Computed values

4H-SiC in P63mc, Fe migration by the interstitial mechanism, path: the lowest for long-range travel within one plane, charge 0 / DFT-HSE06 (remark: a rival form or path lies close; the supercell may bias an open shell's anisotropy; not checked against measurements) / strain derivative of the migration barrier for biaxial strain in the (001) plane (tensile positive): -107 meV/% / smallest signed change in migration barrier per unit tensile strain over all orientations, uniaxial stress along [100]: -124 meV/% / upper limit over orientations of the slope of hopping barrier versus tensile strain, uniaxial loading along [100]: 32 meV/%